{"formula": "chalcopyrite copper aluminum telluride", "case": "under biaxial strain of -1.5% in the (001) plane", "xc": "GGA-PBEsol", "hole mass (harmonic mean over directions) [m_e]": 0.245, "energy relative to the unstrained cell [meV/atom]": 2.825, "mean in-plane stress, positive in tension [GPa]": -1.112}
{"formula": "C6H6N4O2", "sg": "P-1, no. 2", "case": "+2% biaxial strain parallel to (100), zero out-of-plane strain", "xc": "HSE06+D3(BJ)", "remark": "doubtful", "hole mass (harmonic mean over directions) [m_e]": 5.485}
{"formula": "InAl6BN8", "sg": "P3m1, no. 156", "xc": "GGA-PBEsol", "hole mass (harmonic mean over directions) [m_e]": 0.764}
{"formula": "tetragonal WO3", "sg": "P4/ncc", "case": "-1.5% uniaxial strain along [001]", "xc": "WC", "remark": "doubtful: the cell's symmetry or starting geometry may have kept it from a lower structure", "hole mass (harmonic mean over directions) [m_e]": 1.535}
{"formula": "CH6BF4N3", "sg": "R3m, no. 160", "xc": "PBEsol+D3(BJ)", "remark": "doubtful", "hole mass (harmonic mean over directions) [m_e]": 3.342}
{"formula": "MgInAsSe", "sg": "R3m, no. 160", "xc": "TASK", "hole mass (harmonic mean over directions) [m_e]": 0.228}
{"formula": "Ge3Cl8", "sg": "F-43c, no. 219", "case": "under 6 GPa", "xc": "PBEsol+D3(BJ)", "remark": "doubtful", "hole mass (harmonic mean over directions) [m_e]": 5.822}
{"formula": "CsNaLiSb", "sg": "P21/m", "xc": "DFT-LDA", "hole mass (harmonic mean over directions) [m_e]": 1.526}
{"formula": "Ca2MnO3", "sg": "Immm", "case": "+3.6% uniaxial strain along [010]", "xc": "DFT-LDA", "remark": "doubtful", "hole mass (harmonic mean over directions) [m_e]": 5.572}
{"formula": "hafnium titanate", "sg": "Pm, no. 6", "case": "at the lattice parameters of HfZrO4", "xc": "DFT-LDA", "hole mass (harmonic mean over directions) [m_e]": 1.220}
{"formula": "C7H5P", "sg": "Pc, no. 7", "xc": "rVV10", "remark": "doubtful", "hole mass (harmonic mean over directions) [m_e]": 2.493}
{"formula": "barium chromium niobium oxide Ba2CrNbO6", "sg": "Fm-3m, no. 225", "xc": "GGA-PBEsol", "remark": "not the ground state; doubtful", "hole mass (harmonic mean over directions) [m_e]": 2.767}
{"formula": "CH3F", "sg": "P2_1/c, no. 14", "xc": "TASK", "remark": "doubtful", "hole mass (harmonic mean over directions) [m_e]": 3.193}
{"formula": "strontium magnesium hydride Sr2MgH6", "sg": "P-3m1, no. 164", "case": "under uniaxial strain of +2% in the [11-20] direction", "xc": "GGA-PBEsol", "hole mass (harmonic mean over directions) [m_e]": 0.451, "energy relative to the unstrained cell [meV/atom]": 1.194, "uniaxial stress, positive in tension [GPa]": 1.734}
{"formula": "Mg2Ge2S3Se", "sg": "R-3m, no. 166", "xc": "r2SCAN meta-GGA", "hole mass (harmonic mean over directions) [m_e]": 0.335}
{"formula": "Ba3PbO4", "sg": "Cmmm", "xc": "DFT-LDA", "hole mass (harmonic mean over directions) [m_e]": 0.652, "shear modulus (Hill average) [GPa]": 40.14, "Young's modulus (Hill average) [GPa]": 105.0, "Poisson's ratio (Hill average)": 0.308, "longitudinal speed of sound in a polycrystal [km/s]": 4.424}
{"formula": "C8H6N2O2Se4", "sg": "P-1, no. 2", "xc": "optB88-vdW", "hole mass (harmonic mean over directions) [m_e]": 0.480}
{"formula": "langasite-type La3Ga5SnO14", "case": "under biaxial strain of -2% in the (0001) plane", "xc": "r2SCAN meta-GGA", "remark": "doubtful", "hole mass (harmonic mean over directions) [m_e]": 3.312}
{"formula": "barium gallium tantalum oxide Ba2GaTaO6", "sg": "Fm-3m, no. 225", "xc": "GGA-PBEsol", "remark": "doubtful", "hole mass (harmonic mean over directions) [m_e]": 1.259}
{"formula": "Li3SbO4", "sg": "C2/m", "xc": "GGA-PBEsol", "remark": "doubtful", "hole mass (harmonic mean over directions) [m_e]": 2.350}
{"formula": "scandium gallium nitride Sc5GaN6", "sg": "C2/m, no. 12", "case": "+3% biaxial strain parallel to (001), zero out-of-plane strain", "xc": "r2SCAN meta-GGA", "hole mass (harmonic mean over directions) [m_e]": 0.418, "mean in-plane stress, positive in tension [GPa]": 14.26}
{"formula": "Ruddlesden-Popper distrontium titanate", "sg": "I4/mmm, no. 139", "case": "+1.5% biaxial strain parallel to (001), zero out-of-plane strain", "xc": "mBJ", "hole mass (harmonic mean over directions) [m_e]": 1.849}
{"formula": "C7H4Cl2O", "sg": "P2_1, no. 4", "case": "under biaxial strain of +1.5% in the (001) plane", "xc": "rVV10", "hole mass (harmonic mean over directions) [m_e]": 2.680, "energy relative to the unstrained cell [meV/atom]": 0.337, "mean in-plane stress, positive in tension [GPa]": 0.274}
{"formula": "C6H4BCl3N2Se", "sg": "C2/m", "case": "at 1.5 GPa", "xc": "DFT-LDA", "remark": "doubtful", "hole mass (harmonic mean over directions) [m_e]": 2.024}
{"formula": "Rb2SiAsP", "sg": "Ima2, no. 46", "xc": "LAK", "hole mass (harmonic mean over directions) [m_e]": 0.883}
{"formula": "lutetium niobium oxide Lu3NbO7", "sg": "Cmcm, no. 63", "xc": "GGA-PBEsol", "hole mass (harmonic mean over directions) [m_e]": 3.365, "shear modulus (Hill average) [GPa]": 89.58, "Young's modulus (Hill average) [GPa]": 225.7, "Poisson's ratio (Hill average)": 0.260, "longitudinal speed of sound in a polycrystal [km/s]": 5.554}
{"formula": "Ga2Si2S7", "sg": "C2/m, no. 12", "xc": "HSE06 hybrid DFT", "remark": "doubtful", "hole mass (harmonic mean over directions) [m_e]": 1.581}
{"formula": "cesium potassium silver arsenide Cs3KAg2As2", "sg": "Pm, no. 6", "xc": "rMGGAC", "hole mass (harmonic mean over directions) [m_e]": 2.166}
{"formula": "lead cadmium selenide Pb3CdSe4", "sg": "I4/mmm, no. 139", "xc": "r2SCAN meta-GGA", "remark": "doubtful: the gap is so narrow that the bands may be inverted", "hole mass (harmonic mean over directions) [m_e]": 0.118}
{"formula": "As2S2Se", "sg": "R3m, no. 160", "case": "under biaxial strain of +1% in the (0001) plane", "xc": "LAK", "hole mass (harmonic mean over directions) [m_e]": 0.485}
{"formula": "In4SiO8", "sg": "C2/m, no. 12", "xc": "mBJ", "remark": "doubtful", "hole mass (harmonic mean over directions) [m_e]": 6.364}
{"formula": "zinc-blende BeS", "sg": "F-43m", "case": "-2% biaxial strain in the (001) plane", "xc": "TPSS", "hole mass (harmonic mean over directions) [m_e]": 0.471}